{"formula": "RbTlS", "sg": "P3m1", "case": "(112̄0) slab, t_film = 6.4 Å", "xc": "BLYP+D3", "ionization potential (IP) [eV]": 3.30}
{"formula": "Ge4SSe2Te", "sg": "Pm", "case": "sheet, 2 layers", "xc": "LDA", "remark": "doubtful", "ionization potential (IP) [eV]": 4.86}
{"formula": "Al₃B₂As₅", "sg": "Imm2", "case": "(100) slab, t_film = 7.4 Å", "xc": "HSE06", "ionization potential (IP) [eV]": 5.62}
{"formula": "AgCuF6", "sg": "R-3", "case": "(10-10) surface, 4.5 Å film", "xc": "HISS", "ionization potential (IP) [eV]": 11.14}
{"formula": "CsSbF₄", "sg": "C2", "case": "(100) slab, t_film = 15.1 Å", "xc": "r2SCAN", "ionization potential (IP) [eV]": 7.02}
{"formula": "Y2Te3", "sg": "Fddd", "case": "(001) surface, 12.9 Å film", "xc": "r2SCAN", "ionization potential (IP) [eV]": 5.23}
{"formula": "HgS", "sg": "Pmmn", "case": "(100) slab, t_film = 8.4 Å", "xc": "PBEsol", "ionization potential (IP) [eV]": 5.78, "expt.": "HgS (phase not stated): ionisation energy 5.9 eV (photoelectric threshold)"}
{"formula": "sphalerite-type CdSe", "case": "(110) slab, t_film = 8.6 Å", "xc": "LDA", "ionization potential (IP) [eV]": 5.76, "expt.": "CdSe (phase not stated): ionisation energy 6.62 eV (single crystal, (110) face, 1x1 surface)"}